DFT results

| Crystal | Case | Theory | Remark | Result |
|---|---|---|---|---|
| Ni_Ti in C49-TiSi₂(021) (Si termination, site depth 1.0 Å) | axes a < c < b | rev-vdW-DF2 | the real surface would probably be partly covered by its own adatoms | height h of Ni above the top atoms of the bare surface -1.44 Å; displacement Δr of Ni from its nominal lattice site 0.49 Å; d_min(Ni–Si) 2.27 Å; Bader charge on Ni -0.43 e; largest shift in a host atom's position 0.59 Å |
| single Ni-for-Ti substitution 0.4 Å under the mixed Si–Ti termination of TiSi(210) | axes b < c < a | rev-vdW-DF2 | - | height h of Ni above the top atoms of the bare surface -0.68 Å; displacement Δr of Ni from its nominal lattice site 0.29 Å; d_min(Ni–Si) 2.26 Å; d_min(Ni–Ti) 2.83 Å; Bader charge on Ni -0.33 e; largest shift in a host atom's position 0.17 Å |
| Ni in place of one Si atom 3.8 Å below the Co/Si-terminated CoSi2(110) surface | - | rev-vdW-DF2 | - | height h of Ni above the top atoms of the bare surface -3.81 Å; displacement Δr of Ni from its nominal lattice site 0.01 Å; d_min(Ni–Co) 2.31 Å; d_min(Ni–Si) 2.63 Å; Bader charge on Ni -0.02 e; largest shift in a host atom's position 0.04 Å |